First-principles data

C [Fd-3m], Fe on C's site, charge -1, spin 1/2, about C3v symmetry, nucleus: C with 4 C at 1.54 to 1.55 Å, 3.04 Å from the atom with the most spin, mean of 3 alike / HSE06 / ¹³C hyperfine A-tensor eigenvalue closest to zero: 3.45 MHz / intermediate-magnitude principal value of the ¹³C hyperfine tensor: 3.79 MHz / largest-magnitude principal component of the carbon-13 HFC tensor: 5.90 MHz / core polarisation term of the ¹³C isotropic HFCC: 0.06 MHz